DFT-PBEsol gives Au1 Cd1 Cu1 Si1 Te4 (space group I-4) (temperature: 300) (remark: without scattering by electrons) a largest eigenvalue of the κ_l tensor at room temperature (Peierls–Boltzmann equation, DFT-PBEsol) of 1.24 W m⁻¹ K⁻¹, an average lattice thermal conductivity of the isotopically pure crystal at room temperature (BTE, PBEsol) of 1.24 W m⁻¹ K⁻¹, a κ_lat (a axis, 300 K, PBEsol BTE) of 1.22 W m⁻¹ K⁻¹, a lattice thermal conductivity along the b axis at room temperature from the Boltzmann transport equation with PBEsol of 1.22 W m⁻¹ K⁻¹ and a c-axis lattice thermal conductivity at room temperature (BTE, PBEsol) of 1.24 W m⁻¹ K⁻¹. DFT-PBEsol predicts that delafossite CuRhO2 (space group R-3m) (temperature: 300) has a largest eigenvalue of the κ_l tensor at room temperature (Peierls–Boltzmann equation, DFT-PBEsol) of 64.41 W m⁻¹ K⁻¹, an average lattice thermal conductivity of the isotopically pure crystal at room temperature (BTE, PBEsol) of 64.72 W m⁻¹ K⁻¹, a 4ph share of the total scattering rate of heat-carrying phonons in a PBEsol phonon BTE calculation at room temperature of 21.8 %, a mean free path at which the normalised cumulative κ_ph reaches 0.5 at room temperature in PBEsol BTE calculations of 76.2 nm, a κ_lat (a axis, 300 K, PBEsol BTE) of 64.41 W m⁻¹ K⁻¹ and a lattice thermal conductivity along the b axis at room temperature from the Boltzmann transport equation with PBEsol of 64.41 W m⁻¹ K⁻¹.